Ra2Ge [Pnma]
functional: DFT-r2SCAN
lightness in the CIE L*a*b* color space: 76
CIE a*: 2
yellowness (b*): 1
chroma (C*ab): 2

In12Bi3Sb [P4/mmm]
functional: r2SCAN+rVV10
indium 5s occupation number per atom: 1.4
centroid of the occupied In 5s PDOS (EF = 0): -4.36 eV
indium 5p occupation number per atom: 1.6
bismuth 6s occupation number per atom: 1.8
centroid of the occupied Bi 6s PDOS (EF = 0): -10.60 eV
bismuth 6p occupation number per atom: 3.0

TlCu2S2 [I4/mmm]
functional: DFT-r2SCAN
remark: metallic, and in good metals electrons carry most of the heat
electronic heat conductivity λe at 300 K by the Wiedemann–Franz–Lorenz law: 17 W/m-K
K/G: 2.44
vl: 3.27 km s⁻¹
shear wave velocity: 1.68 km s⁻¹
Debye sound velocity vD: 1.89 km s⁻¹
TD: 210 K
minimum lattice contribution to the thermal conductivity: 0.51 W/m-K

Na3InP2 [P2_1/c]
functional: DFT-r2SCAN
indium 5s occupation number per atom: 1.0
normalized first moment of the occupied In 5s projected density of states about the VBM: -5.98 eV
indium 5p occupation number per atom: 1.9
phosphorus 3p occupation number per atom: 4.3
normalized first moment of the occupied P 3p projected density of states about the VBM: -1.55 eV